{"formula": "gaseous CdCl2", "case": "name: cadmium dichloride", "xc": "PBE0-D3(BJ)//ωB97X-D3(BJ)", "vertical ionisation energy (VIE) [eV]": 10.98}
{"formula": "C54 TiSi2", "sg": "Fddd", "case": "Zn_Ti", "xc": "DFT-PBEsol", "remark": "not checked against measurements", "change in defect formation energy at -1.5% volumetric strain under hydrostatic deformation [meV]": 21, "change in defect formation energy at +1.5% volumetric strain under hydrostatic deformation [meV]": -25, "change in defect formation energy at -2% biaxial strain in the (001) plane [meV]": -68, "change in defect formation energy at +2% biaxial strain in the (001) plane [meV]": -34, "change in defect formation energy at -1% strain under uniaxial stress along [100] [meV]": -32, "change in defect formation energy at +1% strain under uniaxial stress along [100] [meV]": 21}
{"formula": "hydroxylated β-Ga2O3(010), with 5.8 terminal OH and 5.8 bridging OH per nm², after replacing 2.9 OH per nm² by Cl", "case": "reaction OH(surface) + HCl(g) → Cl(surface) + H2O(g), 1.37 nm² cell", "xc": "r2SCAN+rVV10", "remark": "not checked against measurements", "mean energy of reaction for building up this coverage from zero [eV]": -0.58, "average ΔE of reaction over the coverage range from 0.7 per nm² to the present coverage [eV]": -0.58}
{"formula": "reactant-side complex in the gas-phase protolytic ligand exchange Zn(C2H5)2 + CH3CH(CH3)OH → Zn(CH3CH(CH3)O)(C2H5) + C2H6", "case": "singlet", "xc": "ωB97X-D3(BJ)", "entropy with respect to the infinitely separated reactants (298 K, 1 bar) [J/(mol K)]": -167.9, "sum of Hirshfeld charges on the atoms of the first reactant [e]": -0.14}
{"formula": "Mo5Si3", "sg": "I4/mcm", "case": "Mo-Si divacancy", "xc": "DFT (r2SCAN)", "remark": "not checked against measurements; a lower path may exist", "activation volume of migration along the c axis [Å3]": -0.7, "ν* (Vineyard), ∥ c [THz]": 200, "absolute value of the imaginary vibrational frequency at the transition state for the jump along the c axis [THz]": 3.7}
{"formula": "amorphous InGaZnO4 generated with a cooling rate of 270 K/ps", "case": "O atom (neighbours Zn at 1.92 Å (which has 4 O), Ga at 1.99 Å (5 O), In at 2.05 Å (4 O), Zn at 2.14 Å (5 O); 1.76 Å from the defect) at an O vacancy (charge +2; the missing O was bonded to 2 In and 2 Zn; nearest metals Zn at 1.6 Å, Zn at 1.9 Å, In at 2.5 Å, In at 2.6 Å and Ga at 3.0 Å)", "xc": "LAK ΔSCF on r2SCAN geometries", "remark": "not checked against measurements; a learned potential made the glass; includes a lasting rearrangement of the glass; without the cell's charged background, about 0.2 eV higher per unit of positive charge", "O 1s BE shift vs. mean O BE of the defect-free film [eV]": 0.28}
{"formula": "Si0.5Ge0.5(100)-2×1 with one Cl saturating the dangling bond of each dimer atom", "case": "etch step (*Ge)SiCl3 + *Ge-Cl → *Ge-*Ge + SiCl4(g), where the two that stay were already bonded before the step (SiCl4 leaving, with a neighbour's Cl; once the site has reacted with 2 HCl), at the Si that starts bonded to Cl at 2.03, Cl at 2.03, Cl at 2.04 and Ge at 2.43 Å, whose 2.43 Å bond breaks, 1.22 nm² cell", "xc": "r2SCAN+rVV10", "remark": "this method missed its lab check on desorption; a better way to the gas may need less; includes the strain of a crowded layer; may include the relief of strain in an etched pit; one random arrangement of the alloy", "energy required to desorb the volatile reaction product [eV]": 0.51}
{"formula": "gas-phase dissociative electron attachment e⁻ + BMe2(SiCl3) → BMe(SiCl3) + CH3⁻", "xc": "ωB97M-V//ωB97X-D3(BJ)", "remark": "not checked against measurements", "0 K thermochemical threshold energy [eV]": 4.37}
{"formula": "Σ17(410)[001] symmetric tilt interface in a bicrystal of fcc Ag", "xc": "DFT (r2SCAN)", "remark": "this method missed its lab check", "specific grain boundary energy [J/m2]": 0.558, "excess volume per area, ΔV/A [Å]": 0.37}
{"formula": "reactant complex (RC) of the oxidative addition Pt(CH3)2(g) + HCl(g) → PtH(CH3)2Cl(g)", "case": "singlet", "xc": "r2SCAN-D4//ωB97X-D3(BJ)", "remark": "not checked against measurements", "enthalpy relative to the separated reactants at 298 K [kJ/mol]": -33.7}
{"formula": "diamond cubic Si", "case": "(Se_Si–H_i) defect complex, charge 0, C3v symmetry, atom: the defect's H, with 1 Si as neighbours", "xc": "DFT (r2SCAN)", "remark": "a nearby empty level may soften the modes too much", "largest eigenvalue of the on-site force-constant matrix (all other atoms held fixed) [eV/Å²]": 13.6, "middle eigenvalue of the on-site force-constant matrix with all other atoms held fixed [eV/Å²]": 2.35, "minimum principal value of the onsite force-constant tensor Φ_ii (all other atoms clamped) [eV/Å²]": 2.35}
{"formula": "Σ5 (310)[001] symmetric tilt coincidence-site-lattice boundary in CsCl-type RuAl with Co occupying the Ru site", "case": "one solute atom per 0.84 nm²", "xc": "RPBE", "remark": "not checked against measurements; the host has moments that may be an artifact", "solute-induced change in the work of separation per solute atom in the Rice-Wang model, lowest-energy site on either fracture surface (negative = embrittling) [eV]": -0.50}
{"formula": "Ir", "sg": "Fm-3m", "case": "step running along the [010] direction on the (100) facet, unreconstructed, one layer high", "xc": "DFT-PBEsol", "remark": "the same calculation in r2SCAN+rVV10 missed its lab check", "isolated-step energy per unit length (extrapolated from terrace widths of 5.8 to 13.4 Å) [meV/Å]": 136.1}
{"formula": "a-SiCN:H with 39 at.% H (modeled as Si36N22C28H54)", "case": "reaction Si-H + HCl → Si-Cl + H2 of one molecule with one Si-H bond, at one 1.5 Å bond picked as typical, with the attacked Si bonded to 1 H, 1 N and 2 C, and the leaving H to 1 Si", "xc": "r2SCAN+rVV10", "remark": "the glass is a bond-switching model", "change in zero-point energy on forming the prereaction complex from the gas-phase molecule and the empty glass [eV]": 0.04, "zero-point vibrational energy (ZPVE) correction to the saddle-point energy relative to the free molecule and the gas-free glass [eV]": 0.00, "ZPVE correction to the reaction energy (free molecule and guest-free glass as reactants, by-product released to the gas phase) [eV]": -0.10}
{"formula": "splitting of adsorbed Ta(NH3)Cl3 into adsorbed Ta(NH2)Cl3 and one hydrogen adatom on the nitrogen-terminated (10-11) plane of epsilon-phase TaN", "xc": "r2SCAN+rVV10//rev-vdW-DF2", "remark": "the same calculation in rev-vdW-DF2 missed its lab check; further bonds break past the saddle", "energy barrier for the surface reaction from the adsorbed initial state [eV]": 0.71}
{"formula": "the reaction CH3CH2CH2* → CH3CHCH2* + H* on Al/Ni-terminated NiAl(110)", "xc": "r2SCAN+rVV10//rev-vdW-DF2", "remark": "not checked against measurements", "reaction energy for separately adsorbed reactants and products [eV]": -0.04}
{"formula": "monoclinic HfO2", "sg": "P21/c", "case": "(V_O–H_i) defect complex, charge -2, at a 4-fold site of O, C1 symmetry, local vibrational mode: the highest of 3", "xc": "DFT (r2SCAN)", "proportion of the vibrational mode's kinetic energy localised on the hydrogen of the defect": 0.99}
{"formula": "the reaction CH3OH* → CH2OH* + H* on Rh(111)", "xc": "rev-vdW-DF2", "remark": "not checked against measurements", "reaction energy for separately adsorbed reactants and products [eV]": -0.13}
{"formula": "Pd3As", "sg": "I-4", "case": "r2SCAN structure", "xc": "PBEsol + Boltzmann transport with a constant mean free path", "remark": "not checked against measurements", "transverse orbital magnetoresistance Δρ/ρ at Bλ = 100 T nm (averaged over three axes) [%]": 3.1, "transverse orbital magnetoresistance Δρ/ρ at Bλ = 1000 T nm (averaged over three axes) [%]": 88, "longitudinal Lorentz-force magnetoresistance Δρ/ρ_0 (three-axis mean, B × mean free path = 100 T nm) [%]": 1.1, "longitudinal Lorentz-force magnetoresistance Δρ/ρ_0 (three-axis mean, B × mean free path = 1000 T nm) [%]": 26}
{"formula": "gaseous Re(O)H⁺", "case": "doublet, cation of: hydridooxorhenium", "xc": "ωB97X-D3(BJ)", "remark": "a ground state's spin is unsure", "rhenium–oxygen distance [Å]": 1.604, "rhenium–hydrogen distance [Å]": 1.628, "H-Re-O bond angle [°]": 97}
{"formula": "near-interfacial H_i defect in the SiO2-on-Si(001) structure (model #2)", "case": "5.3 Å into the amorphous SiO2 from interface 1, bonded to 1 O at charge +1, bonded to 1 Si at charge -1", "xc": "hybrid DFT (HSE06)", "remark": "one site in one model; a metastable level; its depth differs with its charge; this method missed its lab check", "E_t − E_v (0/-1), Si [eV]": 0.39, "CTL (0/-1) depth below the Si CBM [eV]": 0.74, "Fermi level above the amorphous SiO2 VBM at which charge states 0 and -1 have equal formation energy [eV]": 4.16, "depth of the (0/-1) defect level below the conduction band edge of amorphous SiO2 [eV]": 3.32}
{"formula": "Si2N2O", "sg": "Cmc21", "case": "C on N's site, charge 0, spin 1/2, about C1 symmetry, nucleus: Si with 1 O at 1.62 Å and 3 N at 1.71 to 1.73 Å, 4.42 Å from the atom with the most spin", "xc": "DD-PBE0 on HSE06 geometries", "Voronoi atomic spin population ρ [electrons]": 0.002}
{"formula": "α-quartz SiO2", "case": "P_O, charge 0, spin 1/2, about C1 symmetry, nucleus: O with 2 Si at 1.62 Å, 2.99 Å from the atom with the most spin", "xc": "r2SCAN on HSE06 geometries", "¹⁷O quadrupole coupling constant [MHz]": -4.87, "Voronoi atomic spin population ρ [electrons]": 0.023}
{"formula": "wurtzite-structure GaN with 50% of its cation sites occupied by Sc", "case": "(0001) film at -2% biaxial strain, one quasi-random Ga24Sc24N48 cell", "xc": "DFT (r2SCAN)", "remark": "not checked against measurements", "a [Å]": 3.316, "lattice parameter c [Å]": 5.285}